Mn$_2$Pd$_5$Zn [Pbam] by DFT (r2SCAN) -> Mn-3d N(E$_F$) per eV per Mn atom 0.16, Pd-4d N(E$_F$) per eV per Pd atom 0.12, Zn-3d N(E$_F$) per eV per Zn atom 0.003
La$_3$Mg$_4$Si$_4$ [Immm] by DFT (r2SCAN) -> enthalpy of formation -0.53 eV/atom
FeMn$_3$O$_{24}$P$_6$ [R3] by r2SCAN+U -> cell volume per atom 12.0 Å3/atom
AuBaInSn$_2$ [Imm2] by DFT (r2SCAN) -> In 5p orbital occupancy per atom 2.2, barycentre of the filled part of the In 5p band referenced to the Fermi energy -3.21 eV, Sn 5s orbital occupancy per atom 1.5, barycentre of the filled part of the Sn 5s band referenced to the Fermi energy -7.30 eV, Sn 5p orbital occupancy per atom 2.9, barycentre of the filled part of the Sn 5p band referenced to the Fermi energy -2.95 eV
BeF$_4$H$_4$LiN [Pna2$_1$] by r2SCAN shifted to the HSE06 gap -> index of refraction along a at a wavelength of 589 nm 1.36, n$_b$(589 nm) 1.35, refractive index along the c axis at 589 nm 1.35
BiP [C2/m] by r2SCAN+rVV10 -> optical reflectivity R at 450 nm 45 %, optical reflectivity R at 550 nm 59 %, optical reflectivity R at 633 nm 64 %, optical reflectivity R at 650 nm 65 %
AgGa$_2$Y$_2$ [C2/m] by DFT (r2SCAN) -> mean Bader basin volume V$_{Bader}$ of Y 17.3 Å3, mean Bader basin volume V$_{Bader}$ of Ag 24.6 Å3, mean Bader basin volume V$_{Bader}$ of Ga 25.8 Å3
K3CeSc2S6 [C2/m] by hybrid DFT (HSE06) -> calculated band gap 2.72 eV
BeF$_4$Yb [P2$_1$/c] by DFT (r2SCAN) -> pressure derivative of the band gap 24.1 meV/GPa, calculated ∂E$_g$/∂(ln V) -1.87 eV, calculated hydrostatic deformation potential of the lowest direct gap (dE/d ln V) -1.90 eV, bulk modulus 77.5 GPa
Ge$_2$S$_3$SnY$_6$ [C2/m] by DFT (r2SCAN) -> Ge 4s orbital occupancy per atom 1.4, barycentre of the filled part of the Ge 4s band referenced to the Fermi energy -7.95 eV, Ge 4p orbital occupancy per atom 3.2, barycentre of the filled part of the Ge 4p band referenced to the Fermi energy -1.53 eV, S 3p orbital occupancy per atom 4.7, barycentre of the filled part of the S 3p band referenced to the Fermi energy -4.56 eV
Bi$_2$Mg$_2$Yb [P-3m1] by r2SCAN+rVV10 -> mean Bader basin volume V$_{Bader}$ of Yb 19.4 Å3, mean Bader basin volume V$_{Bader}$ of Mg 8.1 Å3, mean Bader basin volume V$_{Bader}$ of Bi 55.3 Å3
N$_4$NbTi$_4$ [I4/m] by DFT (r2SCAN) -> Fermi-level density of states 0.43 per eV per atom
Al4SnS7 [Pc] by DFT (r2SCAN) -> G 20.2 GPa, Young's modulus E 50.8 GPa, Poisson's ratio ν 0.26, ρ$_{calc}$ 2.68 g/cm³, bulk modulus 34.3 GPa, universal anisotropy index A^U 0.66
Se$_4$VW [P-6m2] by hybrid DFT (HSE06) -> calculated direct band gap 0.35 eV
RbC$_6$HO$_4$Cl$_2$·2H$_2$O [P2$_1$/c] by DFT (r2SCAN) -> electronic band gap at the r2SCAN level without SOC 1.29 eV
AlNaO$_8$Se$_2$ [C2/m] by DFT (r2SCAN) -> m$_h$* (∥ b) 1.4 mₑ, hole effective mass along a direction 18° from [10−1] 1.7 mₑ, hole effective mass along a direction 10° from [101] 22 mₑ